Relaxed structures from a DFT study of interstitial O near the interface of Al2O3 on Ga-terminated GaAs(001)

They can include metastable forms and reference structures, such as a clean host or a free molecule. Learned potentials proposed many of the starting structures, and made any amorphous part.

A periodic cell (Al56As48Ga56H2O96, charge -2), relaxed in r2SCAN:
258
Lattice="11.3358 0 0 0 11.3358 0 -0.0466 0.1965 31.2178" pbc="T T T"
Ga 8.077 2.905 0.047
Ga 8.579 8.694 0.143
Ga 5.726 5.401 0.17
Ga 2.532 8.829 0.234
O 1.683 4.087 0.303
Ga 0.072 11.26 0.317
Ga 5.239 0.499 0.482
Ga 2.825 2.9 1.005
As 9.723 4.294 1.41
As 1.203 7.149 1.441
As 6.938 7.244 1.389
As 4.06 10.087 1.698
As 9.828 10.06 1.723
As 6.949 1.594 1.767
As 1.284 1.337 1.925
As 4.354 4.452 1.929
Ga 8.36 5.762 2.874
Ga 11.176 2.989 2.981
Ga 2.664 5.872 2.989
Ga 11.253 8.541 3.021
Ga 5.565 8.618 2.955
Ga 8.402 0.124 3.114
Ga 2.747 0.024 3.295
Ga 5.677 2.983 3.31
As 1.311 4.37 4.422
As 9.793 7.134 4.406
As 4.136 7.241 4.441
As 9.812 1.577 4.494
As 6.972 9.999 4.464
As 4.18 1.523 4.598
As 7.094 4.451 4.567
As 1.285 9.925 4.57
Ga 11.232 0.111 5.893
Ga 2.719 2.969 5.918
Ga 5.562 5.824 5.885
Ga 11.237 5.767 5.867
Ga 8.417 8.574 5.863
Ga 5.606 0.086 5.956
Ga 8.451 2.971 5.962
Ga 2.761 8.587 5.959
As 1.326 1.512 7.331
As 7.026 1.53 7.348
As 4.175 4.38 7.313
As 1.328 7.162 7.335
As 6.997 7.198 7.333
As 9.834 10.006 7.299
As 9.873 4.365 7.362
As 4.178 10.014 7.364
Ga 8.454 0.095 8.738
Ga 5.588 2.951 8.749
Ga 2.76 0.102 8.769
Ga 11.265 2.926 8.771
Ga 2.773 5.777 8.753
Ga 8.424 5.769 8.756
Ga 5.605 8.611 8.78
Ga 11.268 8.615 8.75
As 1.373 4.343 10.141
As 4.195 1.516 10.169
As 9.86 1.487 10.188
As 7.017 4.346 10.191
As 4.18 7.199 10.19
As 9.845 7.195 10.161
As 1.361 10.011 10.205
As 7.052 10.029 10.159
Ga 11.308 5.779 11.538
Ga 5.649 0.101 11.579
Ga 11.297 0.105 11.644
Ga 2.764 2.931 11.572
Ga 8.416 2.877 11.611
Ga 5.614 5.798 11.611
Ga 8.446 8.614 11.605
Ga 2.785 8.602 11.669
As 9.916 4.316 12.903
As 1.397 1.539 13.041
As 4.166 4.355 12.956
As 1.349 7.131 13.039
As 7.005 7.253 13.035
As 4.28 10.041 13.02
As 9.896 9.979 13.04
As 7.012 1.468 13.084
Ga 8.515 5.757 14.238
Ga 2.916 0.165 14.427
Ga 5.518 2.954 14.41
Ga 11.3 2.994 14.44
Ga 2.802 5.718 14.466
Ga 0.002 8.595 14.501
Ga 8.457 11.322 14.491
Ga 5.574 8.62 14.596
As 7.032 4.441 15.579
As 9.899 1.491 15.791
As 9.874 7.033 15.806
As 1.642 9.954 15.762
As 4.041 7.213 15.907
As 4.166 1.629 15.981
As 1.395 4.306 15.956
As 7.123 9.957 16.078
Ga 0.279 0.186 16.936
Ga 8.249 2.881 16.914
Ga 5.664 5.838 17.053
Ga 5.851 0.385 17.263
Ga 0.209 5.971 17.339
Ga 8.248 8.005 17.342
Ga 2.438 2.702 17.615
Ga 2.705 8.591 17.776
O 7.025 1.776 17.904
O 0.972 7.669 17.877
H 5.079 4.762 18.011
O 6.699 7.174 17.959
O 1.348 1.213 18.147
O 8.754 3.684 18.449
O 11.241 10.378 18.355
O 4.349 8.359 18.728
O 4.84 11.183 18.693
O 9.5 7.976 18.806
Al 11.168 8.689 18.788
O 11.283 5.119 18.938
O 2.909 3.858 18.971
O 2.373 9.947 19.247
Al 1.148 11.284 19.545
Al 7.547 2.404 19.557
Al 5.846 7.605 19.602
Al 10.039 3.896 19.701
Al 4.046 9.662 19.949
Al 5.229 0.707 20.144
O 6.416 3.753 20.135
Al 4.435 3.953 20.134
Al 1.427 4.756 20.177
O 6.949 0.711 20.34
O 0.366 3.173 20.299
O 5.048 5.992 20.262
O 1.974 6.574 20.325
O 9.124 2.328 20.362
O 7.388 6.96 20.404
Al 8.945 7.701 20.536
O 0.105 8.642 20.536
O 6.098 9.283 20.525
O 10.883 11.333 20.638
O 4.373 2.167 20.653
O 9.022 4.949 20.826
Al 7.162 5.265 20.83
O 1.869 0.875 20.968
O 8.83 9.397 20.985
Al 3.563 6.539 21.175
O 4.26 10.995 21.21
O 3.142 4.591 21.252
O 3.952 8.312 21.281
Al 7.391 10.444 21.267
Al 9.72 1.095 21.362
Al 0.625 7.079 21.411
Al 10.494 9.845 21.512
Al 0.903 2.203 21.631
O 0.332 5.275 21.658
Al 3.38 1.2 21.845
O 10.004 7.155 21.897
O 8.594 0.166 22.269
Al 9.993 5.304 22.348
Al 5.135 9.092 22.435
O 10.795 1.812 22.574
O 6.907 5.265 22.602
O 2.144 2.74 22.77
O 3.42 6.332 22.988
O 1.061 7.706 23.024
O 6.577 10.25 22.951
O 6.757 2.027 23.139
Al 3.219 4.435 23.063
O 9.066 3.845 23.242
O 10.99 9.91 23.17
O 4.753 3.64 23.343
O 6.171 7.823 23.255
Al 7.256 3.696 23.359
O 3.989 0.864 23.479
Al 7.541 0.408 23.744
O 3.751 9.318 23.663
Al 2.691 7.767 23.794
Al 10.654 7.774 23.768
Al 9.89 2.457 23.935
O 10.496 5.955 24
Al 5.212 2.035 24.096
Al 6.408 6.24 24.055
O 9.005 8.493 24.082
O 1.517 0.766 24.311
Al 7.218 8.87 24.358
Al 0.43 10.747 24.479
Al 3.118 10.889 24.458
Al 1.566 2.617 24.584
O 2.245 4.367 24.614
O 8.804 1.392 24.714
O 11.173 3.199 24.868
O 6.873 4.287 24.986
O 6.256 0.661 25.147
O 1.789 9.767 25.062
O 8.065 10.451 25.2
Al 10.733 4.892 25.337
O 5.139 6.112 25.321
O 7.437 7.063 25.375
O 2.276 7.155 25.505
O 11.036 8.252 25.532
Al 9.514 9.401 25.554
O 4.662 2.738 25.665
O 5.913 9.004 25.718
O 10.645 10.807 25.855
Al 5.072 4.438 25.994
Al 2.174 5.427 26.036
O 3.886 11.406 25.998
Al 7.826 0.789 26.236
Al 1.333 8.506 26.199
O 9.23 5.123 26.291
Al 5.544 10.615 26.328
O 1.987 2.312 26.4
Al 7.724 4.117 26.547
Al 5.848 7.348 26.514
Al 3.661 1.724 26.611
O 0.506 5.208 26.686
Al 8.561 6.979 26.822
O 7.99 2.451 26.871
O 3.561 4.845 26.982
O 8.861 8.777 27.094
O 6.174 4.381 27.414
O 4.403 7.322 27.622
Al 10.565 11.065 27.582
O 6.628 11.466 27.615
Al 0.851 2.297 27.766
O 7.095 6.724 27.847
O 2.018 9.091 27.769
O 9.062 0.534 27.887
O 10.627 3.072 27.938
O 4.767 9.918 27.882
O 0.688 0.561 28.098
Al 10.273 5.056 28.082
O 9.855 6.803 28.07
O 4.298 1.718 28.249
Al 8.969 2.495 28.34
Al 3.899 5.831 28.442
Al 3.661 8.692 28.397
O 8.528 4.336 28.513
O 10.965 9.674 28.557
Al 9.639 8.489 28.766
Al 4.843 11.385 28.766
Al 6.861 5.184 28.86
Al 1.392 10.378 28.948
O 1.822 2.893 29.141
O 2.379 5.817 29.171
Al 7.663 11.405 29.169
O 2.993 11.316 29.357
Al 3.087 1.739 29.549
O 5.213 5.644 29.598
O 11.119 5.123 29.69
O 8.357 9.79 29.71
O 8.232 1.837 29.846
Al 1.462 4.569 29.854
O 3.505 8.508 30.09
O 5.995 11.467 30.105
H 10.728 0.997 30.425
O 9.741 7.726 30.505
O 7.089 4.575 30.641
O 1.126 10.152 30.733
O 3.905 2.009 31.07
Ga 10.712 6.232 31.159

A periodic cell (Al56As48Ga56H2O96, charge -2), relaxed in r2SCAN:
258
Lattice="11.3358 0 0 0 11.3358 0 -0.0466 0.1965 31.2178" pbc="T T T"
Ga 8.073 2.879 0.049
O 1.886 4.217 0.197
Ga 5.671 5.346 0.166
Ga 8.577 8.665 0.207
Ga 2.542 8.814 0.271
Ga 0.073 11.256 0.327
Ga 5.252 0.482 0.478
Ga 2.862 2.935 0.974
As 9.723 4.273 1.422
As 6.912 7.216 1.389
As 1.214 7.133 1.472
As 4.071 10.085 1.71
As 9.842 10.057 1.749
As 6.956 1.574 1.778
As 1.295 1.384 1.89
As 4.369 4.441 1.988
Ga 8.357 5.758 2.873
Ga 11.181 2.991 3
Ga 2.675 5.872 3.019
Ga 11.265 8.539 3.039
Ga 5.576 8.612 2.964
Ga 8.413 0.12 3.13
Ga 2.747 0.055 3.273
Ga 5.701 2.964 3.334
As 1.315 4.372 4.441
As 9.794 7.134 4.411
As 9.821 1.579 4.506
As 4.147 7.248 4.457
As 6.979 9.998 4.475
As 4.183 1.523 4.608
As 7.109 4.45 4.579
As 1.299 9.947 4.563
Ga 11.244 0.117 5.9
Ga 2.727 2.974 5.929
Ga 5.574 5.828 5.892
Ga 11.24 5.776 5.876
Ga 8.425 8.577 5.87
Ga 5.611 0.088 5.962
Ga 8.468 2.98 5.973
Ga 2.77 8.607 5.957
As 1.333 1.52 7.34
As 7.033 1.54 7.348
As 4.183 4.39 7.319
As 1.335 7.182 7.332
As 7.004 7.205 7.341
As 9.841 10.016 7.303
As 9.882 4.376 7.373
As 4.185 10.023 7.372
Ga 8.462 0.11 8.738
Ga 2.78 5.797 8.749
Ga 2.768 0.113 8.773
Ga 11.275 2.939 8.777
Ga 5.599 2.963 8.75
Ga 8.432 5.781 8.762
Ga 5.613 8.622 8.783
Ga 11.277 8.629 8.752
As 1.38 4.362 10.14
As 4.205 1.529 10.166
As 9.865 1.504 10.191
As 7.025 4.36 10.195
As 4.183 7.219 10.192
As 9.852 7.211 10.161
As 1.365 10.027 10.209
As 7.059 10.047 10.158
Ga 11.316 5.799 11.537
Ga 5.656 0.118 11.579
Ga 11.303 0.124 11.645
Ga 2.774 2.947 11.56
Ga 8.425 2.895 11.617
Ga 5.622 5.82 11.605
Ga 8.456 8.635 11.598
Ga 2.789 8.623 11.673
As 9.926 4.34 12.905
As 4.171 4.374 12.938
As 1.407 1.562 13.035
As 1.351 7.152 13.042
As 7.012 7.282 13.024
As 9.903 9.998 13.041
As 4.282 10.066 13.023
As 7.019 1.484 13.085
Ga 8.525 5.796 14.226
Ga 2.926 0.2 14.43
Ga -0.019 3.015 14.434
Ga 5.524 2.985 14.392
Ga 2.819 5.738 14.451
Ga 0.006 8.618 14.505
Ga 8.46 11.334 14.493
Ga 5.569 8.633 14.589
As 7.035 4.48 15.551
As 9.918 1.51 15.776
As 9.867 7.07 15.815
As 1.639 9.993 15.766
As 4.028 7.238 15.89
As 4.159 1.69 15.972
As 1.395 4.345 15.959
As 7.11 9.978 16.078
Ga 8.284 2.936 16.858
Ga 0.286 0.222 16.956
Ga 5.641 5.847 17.027
Ga 5.87 0.454 17.216
Ga 0.206 6.011 17.339
Ga 8.223 8.029 17.35
Ga 2.417 2.762 17.639
O 7.061 1.83 17.832
Ga 2.665 8.67 17.779
H 5.033 4.742 17.941
O 0.951 7.711 17.898
O 6.695 7.151 17.95
O 1.346 1.257 18.174
O 8.79 3.725 18.409
O 11.257 10.402 18.373
O 4.341 8.426 18.618
O 4.818 11.35 18.657
O 9.471 7.987 18.825
Al 11.132 8.715 18.807
O 11.296 5.155 18.948
O 2.861 3.935 19.019
O 2.427 10.018 19.25
Al 7.583 2.467 19.479
Al 5.829 7.674 19.551
Al 1.166 11.306 19.562
Al 10.06 3.918 19.682
Al 4.21 9.801 19.806
O 6.42 3.805 20.026
Al 5.256 0.873 20.106
Al 4.412 4.091 20.12
O 6.214 9.421 20.132
Al 1.421 4.796 20.181
O 4.933 6.012 20.17
O 6.973 0.825 20.266
O 9.154 2.364 20.314
O 0.381 3.204 20.321
O 1.946 6.653 20.351
O 7.323 6.973 20.433
Al 8.891 7.717 20.553
O 0.086 8.679 20.555
O 4.369 2.292 20.706
O 10.896 11.361 20.651
O 9.025 4.966 20.812
Al 7.191 5.249 20.8
O 1.88 0.907 21.001
O 8.814 9.415 20.988
Al 3.546 6.682 21.115
Al 7.36 10.493 21.122
O 4.334 11.084 21.138
O 4.174 8.398 21.16
Al 9.721 1.135 21.337
O 3.115 4.686 21.333
Al 0.569 7.111 21.418
Al 10.46 9.879 21.525
Al 0.905 2.229 21.656
O 0.338 5.295 21.676
Al 3.422 1.184 21.81
O 9.985 7.144 21.894
O 8.578 0.195 22.211
Al 9.982 5.29 22.352
O 6.679 5.19 22.499
Al 5.104 9.155 22.52
O 10.778 1.847 22.576
O 2.124 2.78 22.839
O 6.506 10.304 22.759
O 3.547 6.587 22.989
O 1.028 7.691 23.045
O 6.59 2.091 23.116
Al 2.975 4.479 23.109
O 9.006 3.838 23.199
O 6.054 7.779 23.235
O 10.947 9.922 23.182
Al 7.207 3.732 23.374
O 3.951 0.869 23.467
Al 5.362 6.095 23.545
O 3.685 9.403 23.618
Al 7.583 0.205 23.729
O 4.597 4.364 23.746
Al 10.617 7.701 23.8
Al 9.803 2.441 23.923
Al 2.594 7.918 23.887
O 10.471 5.894 24.012
O 8.99 8.413 24.084
Al 5.309 1.713 24.241
O 1.48 0.736 24.344
Al 7.218 8.456 24.48
Al 0.384 10.711 24.502
Al 3.046 10.925 24.469
Al 1.464 2.615 24.632
O 1.965 4.455 24.6
O 8.732 1.333 24.672
O 11.063 3.13 24.921
O 6.856 4.064 25.027
O 1.761 9.682 25.026
O 6.267 0.498 25.128
O 8.081 10.373 25.203
O 5.208 6.186 25.311
Al 10.687 4.851 25.378
O 2.247 7.149 25.543
O 4.637 2.638 25.566
O 7.525 7.12 25.635
O 11.01 8.194 25.555
Al 9.485 9.322 25.598
Al 5.087 4.411 25.7
O 5.863 8.928 25.696
O 10.643 10.736 25.898
O 3.873 11.386 25.989
Al 2.105 5.42 26.1
Al 7.844 0.709 26.251
Al 1.287 8.477 26.255
Al 5.52 10.505 26.349
O 1.957 2.307 26.403
O 9.215 5.053 26.372
Al 5.916 7.266 26.549
Al 3.639 1.723 26.609
Al 7.682 4.059 26.561
O 0.443 5.169 26.738
O 3.586 4.751 26.791
O 7.96 2.379 26.904
Al 8.555 6.993 27.029
O 8.935 8.807 27.223
O 6.127 4.45 27.359
O 4.452 7.238 27.634
Al 10.558 10.989 27.63
O 6.617 11.381 27.606
Al 0.83 2.247 27.793
O 2.025 9.06 27.781
O 9.055 0.47 27.907
O 4.725 9.854 27.889
O 10.61 3.011 27.984
O 0.695 0.51 28.099
Al 10.255 5.002 28.111
O 7.114 6.725 28.065
O 4.303 1.687 28.231
O 9.89 6.774 28.175
Al 3.968 5.666 28.287
Al 8.948 2.445 28.366
Al 3.658 8.577 28.408
O 8.5 4.261 28.574
O 11.016 9.642 28.643
Al 4.825 11.332 28.76
Al 6.83 5.123 28.885
O 2.36 5.75 28.853
Al 9.688 8.474 28.877
Al 1.425 10.352 28.985
O 1.831 2.859 29.137
Al 7.656 11.349 29.186
O 3.008 11.303 29.373
Al 3.111 1.728 29.552
O 5.125 5.467 29.606
O 11.144 5.08 29.714
Al 1.511 4.587 29.758
O 8.377 9.767 29.777
O 8.216 1.779 29.871
O 3.465 8.462 30.103
O 5.981 11.425 30.096
H 10.724 0.97 30.421
O 9.781 7.715 30.595
O 7.071 4.551 30.681
O 1.159 10.162 30.778
O 3.935 2.007 31.067
Ga 10.742 6.188 31.186

A periodic cell (Al56As48Ga56H2O96, charge -2), relaxed in r2SCAN:
258
Lattice="11.3358 0 0 0 11.3358 0 -0.0466 0.1965 31.2178" pbc="T T T"
Ga 8.64 8.692 0.101
O 1.683 4.145 0.24
Ga 8.116 2.76 0.271
Ga 2.575 8.838 0.296
Ga 0.114 11.222 0.3
Ga 5.741 5.525 0.356
Ga 5.212 0.506 0.523
Ga 2.802 2.945 0.964
As 9.781 4.31 1.387
As 1.21 7.159 1.476
As 7.035 7.289 1.491
As 9.854 10.046 1.723
As 4.065 10.102 1.771
As 1.294 1.35 1.904
As 6.923 1.487 1.907
As 4.314 4.454 1.977
Ga 8.43 5.763 2.908
Ga 11.183 2.981 2.982
Ga 2.646 5.863 3.04
Ga 11.259 8.543 3.047
Ga 5.586 8.627 3.007
Ga 8.42 0.051 3.182
Ga 2.738 0.059 3.322
Ga 5.662 2.991 3.346
As 9.82 1.567 4.505
As 1.297 4.355 4.459
As 9.823 7.134 4.456
As 4.136 7.239 4.466
As 6.982 9.969 4.542
As 4.175 1.533 4.64
As 7.11 4.455 4.574
As 1.286 9.938 4.588
Ga 11.232 0.11 5.916
Ga 5.569 5.82 5.897
Ga 11.245 5.758 5.907
Ga 8.425 8.545 5.916
Ga 5.605 0.088 5.986
Ga 2.711 2.968 5.953
Ga 8.451 2.963 5.967
Ga 2.76 8.592 5.971
As 4.177 4.379 7.331
As 9.836 10.004 7.326
As 1.32 1.505 7.359
As 7.027 1.533 7.366
As 9.864 4.354 7.381
As 1.335 7.164 7.356
As 6.992 7.178 7.368
As 4.174 10.011 7.384
Ga 2.752 0.091 8.785
Ga 8.448 0.093 8.753
Ga 5.583 2.946 8.763
Ga 11.254 2.917 8.787
Ga 2.775 5.777 8.766
Ga 8.417 5.751 8.779
Ga 5.597 8.604 8.794
Ga 11.267 8.609 8.767
As 1.364 4.339 10.144
As 4.189 1.505 10.177
As 9.849 1.483 10.206
As 7.007 4.335 10.212
As 4.172 7.196 10.207
As 9.837 7.188 10.171
As 1.353 10.004 10.224
As 7.042 10.027 10.167
Ga 11.299 5.77 11.54
Ga 5.636 0.09 11.588
Ga 2.749 2.918 11.563
Ga 8.403 2.869 11.628
Ga 5.606 5.794 11.618
Ga 8.434 8.611 11.604
Ga 11.282 0.096 11.651
Ga 2.772 8.591 11.682
As 4.148 4.343 12.94
As 9.903 4.317 12.909
As 1.38 1.535 13.038
As 1.331 7.119 13.047
As 6.994 7.256 13.035
As 4.267 10.027 13.031
As 9.877 9.971 13.046
As 6.997 1.456 13.092
Ga 8.508 5.772 14.236
Ga 2.893 0.156 14.414
Ga 5.498 2.951 14.392
Ga 11.281 2.984 14.435
Ga 2.782 5.686 14.451
Ga 11.308 8.579 14.5
Ga 8.438 11.31 14.498
Ga 5.557 8.6 14.604
As 7.01 4.453 15.545
As 1.6 9.951 15.743
As 9.882 1.486 15.789
As 9.849 7.037 15.834
As 4.024 7.165 15.892
As 4.132 1.635 15.952
As 1.361 4.302 15.952
As 7.109 9.936 16.085
Ga 0.237 0.162 16.945
Ga 8.247 2.923 16.873
Ga 5.661 5.817 17.062
Ga 5.839 0.399 17.187
Ga 0.184 5.97 17.349
Ga 8.247 8.008 17.396
Ga 2.4 2.692 17.592
Ga 2.655 8.558 17.673
O 7.008 1.796 17.831
O 0.927 7.668 17.9
H 5.103 4.686 17.98
O 6.704 7.14 17.984
O 1.297 1.212 18.143
O 8.729 3.752 18.415
O 11.188 10.362 18.368
O 4.348 8.397 18.569
O 4.796 11.225 18.627
O 2.906 3.863 18.916
O 11.269 5.101 18.944
O 9.467 8.012 18.889
Al 11.161 8.684 18.875
O 2.321 9.967 19.159
Al 7.566 2.388 19.472
Al 1.098 11.271 19.537
Al 10.075 3.817 19.642
Al 5.829 7.581 19.592
Al 4.017 9.724 19.718
Al 5.232 0.759 20.06
O 9.205 2.193 20.134
O 6.447 3.744 20.085
Al 4.422 4.032 20.05
O 4.914 6.01 20.129
O 6.943 0.736 20.247
Al 1.415 4.767 20.177
O 0.388 3.163 20.28
O 1.882 6.596 20.329
O 7.394 6.844 20.447
O 6.142 9.308 20.391
O 4.382 2.196 20.646
Al 8.928 7.681 20.619
O 0.097 8.633 20.639
O 10.89 11.257 20.673
Al 7.359 5.112 20.821
O 1.858 0.875 20.946
O 9.122 4.713 20.919
Al 3.502 6.609 21.07
O 3.901 8.382 21.085
O 4.282 10.987 21.103
O 3.104 4.571 21.201
O 8.809 9.357 21.183
Al 7.397 10.508 21.216
Al 9.746 1.079 21.294
Al 0.583 7.071 21.531
Al 0.906 2.212 21.627
Al 10.511 9.81 21.651
Al 3.38 1.165 21.769
O 0.462 5.209 21.763
O 10.01 6.968 21.85
Al 5.005 9.393 22.13
O 8.526 0.32 22.213
Al 10.114 5.214 22.421
O 10.774 1.829 22.529
O 6.951 5.134 22.568
O 2.115 2.747 22.785
O 6.427 10.421 22.79
O 3.406 6.37 22.869
O 5.919 8.006 22.937
Al 2.982 4.525 22.999
O 1.225 7.694 23.154
O 6.712 2.103 23.257
O 10.955 10.061 23.274
O 4.007 0.929 23.407
O 9.151 3.796 23.421
O 3.65 9.602 23.363
Al 7.389 3.712 23.562
O 4.542 3.84 23.562
Al 6.506 6.491 23.625
Al 3.037 7.919 23.693
Al 7.564 0.361 23.771
Al 5.109 2.157 23.977
Al 9.895 2.288 23.975
O 10.802 5.622 24.113
Al 6.989 8.95 24.075
O 1.601 0.722 24.341
O 8.297 10.075 24.373
Al 3.132 10.945 24.448
Al 0.182 7.18 24.495
O 7.815 7.351 24.474
Al 1.593 2.562 24.614
O 2.068 4.389 24.595
Al 0.48 10.724 24.577
O 8.749 1.353 24.854
O 5.328 6.145 24.861
O 11.177 2.874 24.995
O 6.783 4.174 25.123
O 1.791 9.737 25.191
O 6.507 0.412 25.29
Al 4.925 4.447 25.292
O 10.2 7.95 25.279
O 3.659 7.948 25.392
Al 10.7 4.527 25.469
Al 9.464 9.508 25.486
O 4.763 2.63 25.64
O 6.028 9.032 25.608
O 1.387 6.968 25.819
O 10.623 10.791 25.873
O 3.977 11.362 25.988
Al 2.057 5.307 26.139
Al 5.393 7.403 26.122
O 9.256 5.01 26.333
Al 8.718 7.135 26.309
Al 2.254 8.457 26.29
Al 7.705 1.175 26.429
O 2.065 2.317 26.419
Al 5.639 10.562 26.398
Al 3.729 1.696 26.625
O 3.732 4.988 26.571
Al 7.457 4.592 26.721
O 0.489 4.804 26.845
O 7.133 6.464 26.821
O 8.727 8.988 27.022
O 7.841 2.789 27.083
Al 10.521 11.101 27.6
O 6.574 0.26 27.731
O 4.577 7.231 27.702
O 9.005 0.646 27.837
Al 0.822 2.323 27.759
O 5.966 4.456 27.889
O 9.774 6.901 27.868
O 0.706 0.547 28.045
O 2.287 9.008 27.962
O 4.903 9.844 27.958
O 10.579 3.032 28.083
Al 10.257 5.168 28.079
Al 4.473 5.52 28.249
O 4.304 1.707 28.271
Al 8.925 2.64 28.464
O 10.98 9.674 28.51
Al 9.59 8.522 28.629
Al 3.927 8.551 28.647
O 8.589 4.502 28.844
Al 4.89 11.379 28.789
Al 1.438 10.346 28.911
O 2.958 5.328 29.049
O 1.786 2.815 29.168
Al 7.664 11.465 29.237
Al 6.903 4.886 29.319
O 3.037 11.278 29.363
O 0.021 5.365 29.549
Al 3.083 1.704 29.553
O 8.372 9.837 29.7
Al 1.629 4.563 29.76
O 5.623 6.044 29.781
O 8.243 1.837 29.936
O 5.994 11.466 30.179
O 3.705 8.415 30.327
H 10.752 0.925 30.395
O 9.729 7.705 30.408
O 1.17 10.108 30.711
O 6.859 4.25 30.973
O 3.885 2 31.086
Ga 10.798 6.272 31.093
